DFT results

- hcp Ru twin boundary with twin plane (21-34): r2SCAN minimum Ru-Ru distance 2.41 Å